{"compound": "Mg2NiZn", "space_group": "Fm-3m", "method": "DFT-PBEsol", "average DOS within approximately ±0.2 eV of the Fermi level [states/eV per atom]": 0.383, "average Fermi velocity [10⁵ m/s]": 8.525, "Hill-averaged shear modulus GH [GPa]": 34.92, "Young's modulus (Voigt–Reuss–Hill average) [GPa]": 91.05, "elastic constant C11 [GPa]": 92.71, "elastic constant C12 [GPa]": 69.66}
{"compound": "CoBi2O6", "space_group": "P-31m", "system": "+1.6% uniaxial strain along [0001]", "method": "DFT-PBEsol", "remark": "doubtful: two programs disagree under PBEsol", "average DOS within approximately ±0.2 eV of the Fermi level [states/eV per atom]": 0.480, "spin polarization near the Fermi level [%]": -59.92, "largest local spin magnetic moment μ_spin [μ_B]": 2.368, "applied uniaxial stress (σ > 0 for tension) [GPa]": 0.829}
{"compound": "Rh2B", "space_group": "Pnnm", "method": "optB88-vdW", "average DOS within approximately ±0.2 eV of the Fermi level [states/eV per atom]": 0.956}
{"compound": "Ga3AlN2Sb2", "space_group": "#160", "method": "r2SCAN+SOC", "remark": "doubtful", "average DOS within approximately ±0.2 eV of the Fermi level [states/eV per atom]": 0.232}
{"compound": "PdTe2", "space_group": "#164", "system": "-2% uniaxial strain along [11-20]", "method": "WC", "average DOS within approximately ±0.2 eV of the Fermi level [states/eV per atom]": 0.490, "average Fermi velocity [10⁵ m/s]": 6.453}
{"compound": "YAlSi", "space_group": "Cmcm", "method": "AM05", "average DOS within approximately ±0.2 eV of the Fermi level [states/eV per atom]": 0.338}
{"compound": "Sr2IrCuC", "space_group": "P4/mmm", "method": "hybrid DFT (HSE06)", "average DOS within approximately ±0.2 eV of the Fermi level [states/eV per atom]": 0.281}
{"compound": "Sc3Pt2Zn", "space_group": "#123", "method": "MS1", "remark": "doubtful", "average DOS within approximately ±0.2 eV of the Fermi level [states/eV per atom]": 0.469}
{"compound": "V2Ta", "space_group": "P-3m1", "system": "on the lattice of V2W", "method": "DFT (r2SCAN)", "average DOS within approximately ±0.2 eV of the Fermi level [states/eV per atom]": 1.432, "average Fermi velocity [10⁵ m/s]": 3.157, "ħω_p (directional average) [eV]": 6.570, "ab-plane unscreened plasma frequency [eV]": 6.284, "c-axis unscreened plasma energy [eV]": 7.108, "direction-averaged ρλ [10⁻¹⁶ Ω m²]": 4.950}
{"compound": "H-phase Ti2AlN", "system": "-2% uniaxial strain along [1-100]", "method": "HISS", "average DOS within approximately ±0.2 eV of the Fermi level [states/eV per atom]": 0.332, "energy relative to the unstrained structure [meV atom⁻¹]": 5.668, "applied uniaxial stress (σ > 0 for tension) [GPa]": -7.285}
{"compound": "MgPd3Ag2", "space_group": "#164", "method": "HSEsol", "average DOS within approximately ±0.2 eV of the Fermi level [states/eV per atom]": 0.162}
{"compound": "CoMoN2", "space_group": "#186", "method": "MS1", "average DOS within approximately ±0.2 eV of the Fermi level [states/eV per atom]": 0.373, "spin polarization near the Fermi level [%]": -6.06, "largest local spin magnetic moment μ_spin [μ_B]": 2.040}
{"compound": "ScTi2Al4", "space_group": "#139", "method": "DFT (LDA)", "average DOS within approximately ±0.2 eV of the Fermi level [states/eV per atom]": 0.975}
{"compound": "Ag3Ga", "space_group": "#221", "method": "WC", "average DOS within approximately ±0.2 eV of the Fermi level [states/eV per atom]": 0.331, "average Fermi velocity [10⁵ m/s]": 10.80}
{"compound": "TiAuZnAl", "space_group": "Pmmm", "method": "r2SCAN+SOC", "average DOS within approximately ±0.2 eV of the Fermi level [states/eV per atom]": 0.516, "average Fermi velocity [10⁵ m/s]": 4.670}
{"compound": "Rb2CrBr4", "space_group": "#139", "method": "DFT (r2SCAN)", "average DOS within approximately ±0.2 eV of the Fermi level [states/eV per atom]": 0.116, "spin polarization near the Fermi level [%]": 100, "largest local spin magnetic moment μ_spin [μ_B]": 3.763}
{"compound": "Sc4ZrN4", "space_group": "#87", "method": "LAK", "average DOS within approximately ±0.2 eV of the Fermi level [states/eV per atom]": 0.321}
{"compound": "YScZnAg", "space_group": "#99", "method": "hybrid DFT (HSE06)", "average DOS within approximately ±0.2 eV of the Fermi level [states/eV per atom]": 0.554, "average Fermi velocity [10⁵ m/s]": 4.211}
{"compound": "VTa2W3", "space_group": "#123", "system": "on the lattice of TiTa2W3", "method": "OFR2", "average DOS within approximately ±0.2 eV of the Fermi level [states/eV per atom]": 0.854}
{"compound": "VRuRhPt", "space_group": "#47", "method": "DFT-PBEsol", "average DOS within approximately ±0.2 eV of the Fermi level [states/eV per atom]": 0.588, "average Fermi velocity [10⁵ m/s]": 4.682, "Hill-averaged shear modulus GH [GPa]": 187.6, "Young's modulus (Voigt–Reuss–Hill average) [GPa]": 465.9, "Hill-averaged Poisson ratio": 0.241, "polycrystalline P-wave velocity [km/s]": 6.318}
{"compound": "CaCoSn", "space_group": "#129", "method": "DFT (LDA)", "average DOS within approximately ±0.2 eV of the Fermi level [states/eV per atom]": 0.753, "spin polarization near the Fermi level [%]": 15.30, "largest local spin magnetic moment μ_spin [μ_B]": 0.672}
{"compound": "SrCaAuGa", "space_group": "#160", "system": "on the lattice of SrCaRhGa", "method": "DFT-PBEsol", "average DOS within approximately ±0.2 eV of the Fermi level [states/eV per atom]": 0.847, "average Fermi velocity [10⁵ m/s]": 3.623, "ħω_p (directional average) [eV]": 4.069, "ab-plane unscreened plasma frequency [eV]": 4.324, "c-axis unscreened plasma energy [eV]": 3.504, "direction-averaged ρλ [10⁻¹⁶ Ω m²]": 15.63}
{"compound": "TiF", "space_group": "R-3m", "system": "at 1.5 GPa", "method": "r2SCAN+D3(BJ)-ATM", "average DOS within approximately ±0.2 eV of the Fermi level [states/eV per atom]": 0.321, "average Fermi velocity [10⁵ m/s]": 1.601}
{"compound": "Ba2IrO4", "space_group": "#139", "system": "+2.4% shear strain between [100] and [001]", "method": "rMS-RPBEl", "average DOS within approximately ±0.2 eV of the Fermi level [states/eV per atom]": 0.550, "energy relative to the unstrained structure [meV atom⁻¹]": 1.160, "shearing stress [GPa]": 1.008}